First-principles data

We ran DFT-PBEsol on MgZnSi [F-43m] (remark: doubtful) and found that its E_mix (ref. Mg2Si and Zn2Si, both Fm-3m) is -3.473 meV/atom.